Crystal	Symmetry	Case	Theory	Remark	Result
Zr2PS2	C2/m	-	optPBE-vdW	-	density of states within about 0.4 eV of the Fermi level 0.346 states/eV per atom
Sn3Si5	R3m, no. 160	-	DFT (r2SCAN)	-	lattice constant a 4.152 Å; lattice constant c 40.79 Å; density 4.061 g/cm³; mean distance to the nearest neighbour 2.503 Å
Sr3NF3	P21/m, no. 11	-	GLLB-SC	doubtful	hole mass (harmonic mean over directions) 5.823 m_e
HfCa5BaO8	Immm, no. 71	-	DFT (r2SCAN)	-	volume 15.5 Å³ per atom
CoMn	Pm-3m, no. 221	-	hybrid DFT (HSE06)	doubtful; without LO-TO splitting	highest zone-center phonon 246 cm⁻¹
In2SrBa2As3P	Cm, no. 8	-	PET-MAD-S 1.6 (machine-learned potential)	-	formation energy -1.05 eV per atom
Li3ClI2	Imm2, no. 44	-1.5% biaxial strain parallel to (001)	DFT (r2SCAN)	-	energy relative to the unstrained cell 0.704 meV/atom; mean in-plane stress, positive in tension -0.273 GPa
Zn2Mg2Se3Te	Cm, no. 8	-	r2SCAN+rVV10	-	volume 25.7 Å³ per atom
Al2In2PSb2As	Pmm2, no. 25	-	PBEsol+D3(BJ)+SOC	-	highest zone-centre vibration of the computed cell 388.0 cm⁻¹; energy of mixing from In2Al2PAs3 and In2Al2PSb3 in the Pmm2 structure 22.97 meV/atom
SrNa2SiO4	I-42m, no. 121	-	optB88-vdW	-	hole mass (harmonic mean over directions) 3.696 m_e; highest zone-centre vibration of the computed cell 835.9 cm⁻¹
InAg5	R32, no. 155	-	DFT-LDA	-	density of states within about 0.2 eV of the Fermi level 0.284 states/eV per atom
ZnCdSSe	P3m1, no. 156	-1.6% biaxial strain parallel to (0001)	PET-MAD-S 1.6 (machine-learned potential)	without LO-TO splitting	highest zone-center phonon 339 cm⁻¹